DFT results

We ran r2SCAN on a (10-14)-oriented surface of CsTiO(OH)3 (R-3m, #166) and found that its surface energy per unit area is 0.24 J m-2.
We ran r2SCAN on a (001)-oriented surface of LiCo3O6 (C2/m, #12) (remark: may be polar) and found that its surface energy per unit area is 0.49 J m-2.
When a (101)-oriented surface of RbBa2VO5 (I4/mcm, #140) is calculated with r2SCAN, the surface energy per unit area is 0.58 J m-2.
When a (110)-oriented surface of CaLa2Ga (P4/mmm, #123) is calculated with r2SCAN, the surface energy per unit area is 0.53 J m-2.
When a (010)-oriented surface of Mo6Cu3Zn2Al13 (Pmmm, #47) is calculated with r2SCAN, the surface energy per unit area is 2.15 J m-2.
We ran r2SCAN on a (20-3)-oriented surface of TlMg5RhSn11O30 (Cm, #8) (remark: may be polar) and found that its surface energy per unit area is 1.23 J m-2.
When a (231)-oriented surface of ReIr4 (I4/m, #87) is calculated with r2SCAN, the surface energy per unit area is 3.01 J m-2.
When a (302)-oriented surface of K4Cu3NiS5 (Pm, #6) is calculated with r2SCAN, the surface energy per unit area is 0.26 J m-2.
We ran r2SCAN+rVV10 on a (010)-oriented surface of PaCo (Cmcm, #63) (spin polarization neglected) and found that its surface energy per unit area is 1.56 J m-2.
When a (001)-oriented surface of Hf2ZrGe3 (Pnma, #62) is calculated with r2SCAN, the surface energy per unit area is 1.36 J m-2.
When a (11-2)-oriented surface of CaYGaGeO6 (Pc, #7) is calculated with r2SCAN+rVV10, the surface energy per unit area is 1.64 J m-2.
When a (11-22)-oriented surface of LaAlN2 (P3_121, #152) is calculated with r2SCAN+rVV10, the surface energy per unit area is 2.01 J m-2.
We ran r2SCAN on a (100)-oriented surface of LaPt4In (F-43m, #216) (remark: perhaps lowered by a distortion) and found that its surface energy per unit area is 1.19 J m-2.
We ran r2SCAN on a (103)-oriented surface of Pt27Cu5 (P4/mmm, #123) and found that its surface energy per unit area is 1.86 J m-2.
When a (010)-oriented surface of KTiO2(OH)·H2O (P1, #1) is calculated with r2SCAN, the surface energy per unit area is 0.26 J m-2.
We ran r2SCAN on a (10-1)-oriented surface of Li6Ca3MgP2N8 (P1, #1) and found that its surface energy per unit area is 0.97 J m-2.
We ran r2SCAN+rVV10 on a (010)-oriented surface of Cd4Se3S (Pmn2_1, #31) and found that its surface energy per unit area is 0.45 J m-2.
We ran r2SCAN on a (107)-oriented surface of Ni2Pt7 (I4/mmm, #139) and found that its surface energy per unit area is 1.84 J m-2.
When a (201)-oriented surface of Cu5ZnSe4 (P-4, #81) is calculated with r2SCAN, the surface energy per unit area is 0.41 J m-2.
We ran r2SCAN on a (120)-oriented surface of CaMgAl2Si2N6 (P1, #1) and found that its surface energy per unit area is 1.96 J m-2.
We ran r2SCAN on a (10-10)-oriented surface of CaRh3Ga2 (P6/mmm, #191) and found that its surface energy per unit area is 1.57 J m-2.
We ran r2SCAN on a (10-13)-oriented surface of TmCuZn2O4 (P-3m1, #164) and found that its surface energy per unit area is 1.23 J m-2.
We ran r2SCAN on a (101)-oriented surface of Hf3NiPt2 (Cmcm, #63) (spin polarization neglected) and found that its surface energy per unit area is 1.80 J m-2.
We ran r2SCAN+U on the (100) surface of MgVP4O12 (C2/c) and found that its surface energy per unit area is 0.93 J m-2.
We ran r2SCAN on a (0001)-oriented surface of LaPt4Hg (P6_3mc, #186) and found that its surface energy per unit area is 1.21 J m-2.
We ran r2SCAN on the (20-21) surface of TiCoGe (P-62m) and found that its surface energy per unit area is 1.96 J m-2.
We ran r2SCAN on a (310)-oriented surface of zircon-type gadolinium vanadate and found that its surface energy per unit area is 0.77 J m-2.
We ran r2SCAN+rVV10 on the (103) surface of MgHg2ZnSe4 (I-4) and found that its surface energy per unit area is 0.54 J m-2.
When the (013) surface of CsNaSiAs2 (Fddd) is calculated with r2SCAN, the surface energy per unit area is 0.27 J m-2.
When a (0001)-oriented surface of Ti12Ga4Sn3C8 (R3m, #160) is calculated with PBEsol, the surface energy per unit area is 0.66 J m-2.
We ran r2SCAN on a (20-1)-oriented surface of Co2GeSi (P2_1, #4) (spin polarization neglected) and found that its surface energy per unit area is 1.75 J m-2.
We ran r2SCAN on the (110) surface of MnFe2Ni (P4/mmm) and found that its surface energy per unit area is 2.23 J m-2.